formula & symmetry & case & functional & remark & result & expt. \\
\hline
orthorhombic lanthanum yttriate(1 0 0) slab & - & - & HSE06, as a correction to r2SCAN & about 0.3 eV more on a face of like energy & electron affinity (EA) from the HSE06 hybrid functional 0.06 eV; HSE06 ionisation potential (IP) for the lowest-energy facet 6.40 eV & - \\
cubic lanthanum(III) oxide(1 1 1) slab & Ia$\bar{3}$ & - & HSE06, as a correction to r2SCAN & - & electron affinity (EA) from the HSE06 hybrid functional 0.98 eV; HSE06 ionisation potential (IP) 5.93 eV & La2O3 (P-3m1): electron affinity = 1.9 eV \\
K3Dy(AsO4)2 & P-3m1 & (0001) surface & HSE06, as a correction to r2SCAN & the crystal distorts in a learned potential; 4f levels left out & electron affinity (EA) from the HSE06 hybrid functional 1.38 eV; HSE06 ionisation potential (IP) for the lowest-energy facet 7.13 eV & - \\
Cs$_2$Li$_2$SeS(0 0 1) slab & P2$_1$/m & - & HSE06, as a correction to r2SCAN & about 0.4 eV more on a face of like energy & electron affinity (EA) from the HSE06 hybrid functional 0.09 eV; HSE06 ionisation potential (IP) for the lowest-energy facet 3.49 eV & - \\
RbLiO (rubidium lithium oxide) & P2$_1$/m & (0 0 1) surface & HSE06, as a correction to r2SCAN & - & electron affinity (EA) from the HSE06 hybrid functional -0.68 eV; HSE06 ionisation potential (IP) for the lowest-energy facet 2.47 eV & - \\
lanthanum orthotantalate (LaTaO$_4$) & P2/c & (0 1 0) surface & HSE06, as a correction to r2SCAN & - & electron affinity (EA) from the HSE06 hybrid functional 2.39 eV; HSE06 ionisation potential (IP) 7.92 eV & - \\
GaMoO$_3$ (gallium molybdenum oxide) & C2/c & (2 2 $\bar{1}$) surface & HSE06, as a correction to r2SCAN+U & about 1.3 eV less on a face of like energy & electron affinity (EA) from the HSE06 hybrid functional 3.21 eV; HSE06 ionisation potential (IP) 5.62 eV & - \\
TlBa2AlS4 & Pnma & (011) surface & HSE06, as a correction to r2SCAN+rVV10 & - & electron affinity (EA) from the HSE06 hybrid functional 2.14 eV & - \\